Calculations on delafossite RhCuO2 (biaxially strained by -1.5% in the (0001) plane) with GGA-PBEsol yield a lattice constant a of 3.024 Å, a lattice constant c of 17.16 Å, a density of 7.273 g/cm³, a mean distance to the nearest neighbour of 1.880 Å, a shortest distance from Rh to its first shell of neighbours of 2.027 Å and a longest distance from Rh to its first shell of neighbours of 2.027 Å. In experiments on unstrained RhCuO2 (CsCl2I type, R-3m), a = 3.075, c = 17.165 Å.